| formula | space group | theory | remark | volume [A^3/atom] |
|---|---|---|---|---|
| rubidium silver gold sulfide RbAg2AuS2 | C2/m | optB88-vdW | doubtful: it relaxed to a cell whose proportions differ from the given one's by over 8% | 27.5 |